Within r²SCAN+rVV10, orthorhombic PbZrO3(001) on a cubic ScNiSb(100) substrate is found to have a work of interfacial separation of 1.84 J/m^2, a shortest nearest-neighbour distance across the interface of 1.86 angstrom and an interface dipole (ID) of -1.47 eV.

the GaSb/HgCdSe (Hg fraction 0.0625) interface, (110) orientation, at the in-plane lattice constant of GaSb was studied in HSE06 + SOC, where its valence-band offset (GaSb minus Hg0.0625Cd0.9375Se) equals 1.381 eV, its calculated band gap of GaSb equals 0.593 eV and its calculated band gap of Hg0.0625Cd0.9375Se equals 1.262 eV.

Within r²SCAN+rVV10, HfO2(010) (Pbca) on a cubic TaC(100) substrate (remark: this method missed its lab check) is found to have a bulk static εr of the film material along the surface normal of 22.4 and a bulk electronic dielectric constant of the film material normal to the interface of 4.88.

cubic TaN(100)/orthorhombic Tl2BeF4(001) was studied in r²SCAN+rVV10 with HSE06 band edges (remark: this method failed a lab check: a barrier's change between two metals on one substrate), where its electron barrier height equals 1.09 eV and its hole barrier height equals 3.98 eV.

Within dielectric-dependent PBE0, the Lu0.8B0.2O1.5/GaN interface (remark: a learned potential made the glass) is found to have a calculated electronic band gap of the insulating layer of 6.155 eV.

Within r²SCAN+rVV10, monolayer GeS on ZrSiTe is found to have an ideal work of separation (unrelaxed) of 0.301 J/m^2, an interlayer distance of 3.356 angstrom, a contact work function of 4.909 eV and a vacuum level shift on adding the 2D layer of -0.002 eV.

Within r²SCAN, the Ta5Si3/ZnO(000-1) metal-semiconductor junction is found to have a γ_int of -0.62 J/m^2.

Within r²SCAN+rVV10, P213 CoSi(110) on Cc Cu2SnS3(010) (remark: this method failed a lab check: work of separation) is found to have a work of interfacial separation of 1.48 J/m^2.

Pbcn V2C(110) on I4/mmm Ca2ZnN2(001) was studied in r²SCAN+rVV10, where its shortest nearest-neighbour distance across the interface equals 1.81 angstrom and its interface dipole (ID) equals 2.09 eV.

Within r²SCAN, the ZrVSi/AlGaN2(0001) metal-semiconductor junction is found to have a γ_int of 0.79 J/m^2.

α-Pt2Si(112) on a tetragonal Si3Ge(112) [diamond structure (110)] substrate was studied in r²SCAN+rVV10 (remark: this method failed a lab check: work of separation), where its work of interfacial separation equals 2.87 J/m^2.

Within r²SCAN with HSE06 band edges, the YPb3/diamond(110) metal-semiconductor junction (remark: this method failed its lab check) is found to have an electron barrier height of 4.07 eV and a hole barrier height of 1.22 eV.

a vertical MgPSe3/InSe heterostructure of monolayers was studied in r²SCAN+rVV10 with HSE06 band edges (remark: this method failed a lab check: barrier for holes), where its valence-band offset (InSe minus MgPSe3) equals 0.143 eV.

Within r²SCAN+rVV10 with HSE06 band edges, a trigonal ZrS2(0001)/tetragonal Zr3GeO8(101) stack is found to have a valence-band offset (ZrS2 minus Zr3GeO8) of 0.95 eV and a conduction-band offset (ZrS2 minus Zr3GeO8) of -3.09 eV.

Within HSE06 + SOC, ZnS0.875Te0.125/Hg0.1875Cd0.5Mg0.3125S on GaAs(001) is found to have a conduction-band offset (Hg0.1875Cd0.5Mg0.3125S minus ZnS0.875Te0.125) of -0.829 eV, a valence-band offset (ZnS0.875Te0.125 minus Hg0.1875Cd0.5Mg0.3125S) of 0.666 eV, a calculated band gap of ZnS0.875Te0.125 of 2.439 eV and a calculated band gap of Hg0.1875Cd0.5Mg0.3125S of 2.276 eV.

a vertical PtSTe/Mo0.25W0.75S2 heterostructure of monolayers was studied in HSE06 with r²SCAN's spin-orbit shift, where its calculated band gap of Mo0.25W0.75S2 equals 2.048 eV and its calculated band gap of PtSTe equals 1.230 eV.

the β-(Al0.25Ga0.75)2O3/β-AlIn0.25Ga0.75O3 interface, (−201) orientation, at the in-plane lattice constant of β-AlIn0.25Ga0.75O3 was studied in a dielectric-dependent hybrid + SOC (remark: this method failed a lab check: barrier for holes), where its valence-band offset (β-(Al0.25Ga0.75)2O3 minus β-AlIn0.25Ga0.75O3) equals 0.008 eV.

the interface between Co(0001) and LaAlO3(10−10) was studied in r²SCAN+rVV10 with HSE06 band edges, where its electron barrier height equals 2.01 eV.

the Al0.9La0.1O1.5/4H-SiC interface was studied in r²SCAN with hybrid band edges (remark: a learned potential made the glass), where its valence-band offset (4H-SiC minus Al0.9La0.1O1.5) equals 2.659 eV.

Within r²SCAN+rVV10, the interface between Tl(0001) and LaPO4(001) (remark: this method failed a lab check: a work of adhesion's change between two substrates) is found to have a work of separation (WoS) of 0.41 J/m^2, a work of adhesion Wad (at most 2γ_metal) of 0.41 J/m^2 and a θc of 97 deg.

Within r²SCAN+rVV10, cubic MgTe2(100) on a tetragonal Cu2HgSiTe4(110) substrate is found to have a work of interfacial separation of 0.38 J/m^2, a shortest nearest-neighbour distance across the interface of 2.49 angstrom and an interface dipole (ID) of -0.11 eV.

Within a dielectric-dependent hybrid + SOC, the β-(Al0.75In0.25)2O3/β-Al0.5In0.25Ga1.25O3 interface, (−201) orientation, at the in-plane lattice constant of β-(Al0.75In0.25)2O3 is found to have a conduction-band offset (β-Al0.5In0.25Ga1.25O3 minus β-(Al0.75In0.25)2O3) of -0.736 eV, a calculated band gap of β-(Al0.75In0.25)2O3 of 6.111 eV and a calculated band gap of β-Al0.5In0.25Ga1.25O3 of 5.167 eV.

Fddd Ag2SO4(001) on P63mc InN(10-10) was studied in r²SCAN+rVV10, where its work of interfacial separation equals 1.40 J/m^2, its shortest nearest-neighbour distance across the interface equals 2.13 angstrom and its interface dipole (ID) equals 0.91 eV.

Within r²SCAN+rVV10, bcc Ta(110) on an orthorhombic AgCu2PS4(110) substrate (remark: this method failed a lab check: work of separation) is found to have a work of interfacial separation of 3.21 J/m^2.